Calculated properties

(01-12) face of α-AlF3 after addition of one AlF3 formula unit, reaction Al* + 3 F* + C2H6(g) → AlF2(C2H5)(g) + HF(g) at the added Al atom (originally bonded to 5 F), 1.92 nm^2 surface supercell / HSE06-D3(BJ)//r2SCAN+rVV10 (remark: r2SCAN+rVV10 missed its lab check on which materials etch) / ΔE_rxn per atom removed (overall reaction): 4.92 eV
β-ZrF4 (100) surface, reaction Zr* + 4 F* + 3 SiCl4(g) → Zr vacancy + ZrFCl3(g) + 3 SiFCl3(g) at a top Zr atom (originally bonded to 6 F), 1.54 nm^2 surface supercell / ωB97M-V//r2SCAN+rVV10 (remark: r2SCAN+rVV10 missed its lab check on which materials etch) / ΔE_rxn per atom removed (overall reaction): 2.58 eV
amorphous HfO2 with 6.7 F per nm², reaction Hf* + 4 F* + 4 CH3OH(g) → Hf vacancy + Hf(OCH3)4(g) + 4 HF(g) at a top Hf atom (originally bonded to 5 F and 1 O), 1.19 nm² cell / HSE06-D3(BJ)//r2SCAN+rVV10 (remark: r2SCAN+rVV10 missed its lab check on which materials etch; one patch of a glass that a learned potential made; the surface is metastable, as it has a lower form) / ΔE_rxn per atom removed (overall reaction): 5.68 eV
F-terminated wurtzite ZnO(10-10) with 11.9 F/nm², reaction Zn* + 2 F* + 2 Si(CH3)3(OCH3)(g) → Zn vacancy + Zn(OCH3)2(g) + 2 SiF(CH3)3(g) at a top Zn atom (originally bonded to 4 F and 1 O), 1.34 nm^2 surface supercell / rev-vdW-DF2//r2SCAN+rVV10 (remark: r2SCAN+rVV10 missed its lab check on which materials etch; the surface is metastable, as it has a lower form) / ΔE_rxn per atom removed (overall reaction): 1.92 eV
fluorinated (111) surface of cubic bixbyite Y2O3, 3.1 F atoms/nm², reaction Y* + 3 F* + CH4(g) → Y vacancy + YF2(CH3)(g) + HF(g) at a top Y atom (originally bonded to 3 O and 3 F), 1.94 nm^2 surface supercell / RPBE//r2SCAN+rVV10 (remark: r2SCAN+rVV10 missed its lab check on which materials etch) / ΔE_rxn per atom removed (overall reaction): 8.75 eV
a-HfF4, reaction Hf* + 4 F* + 2 HCOOH(g) → Hf vacancy + HfF2(HCOO)2(g) + 2 HF(g) at a top Hf atom (originally bonded to 6 F), 1.39 nm^2 surface supercell / ωB97M-V//r2SCAN+rVV10 (remark: r2SCAN+rVV10 missed its lab check on which materials etch; one site of one small amorphous model) / ΔE_rxn per atom removed (overall reaction): 3.27 eV
(10-14) surface of MgCl2, reaction Mg* + 2 Cl* + 2 CH3OH(g) → Mg vacancy + Mg(OCH3)2(g) + 2 HCl(g) at a top Mg atom (originally bonded to 5 Cl), 1.56 nm^2 surface supercell / RPBE//r2SCAN+rVV10 (remark: r2SCAN+rVV10 missed its lab check on which materials etch) / ΔE_rxn per atom removed (overall reaction): 3.77 eV
bulk Rh (Fm-3m), etch reaction Rh(s) + 2 HCl(g) + 2 CO(g) → RhCl2(CO)2(g) + H2(g) / r2SCAN+rVV10 / ΔE_rxn per atom removed (overall reaction): -0.50 eV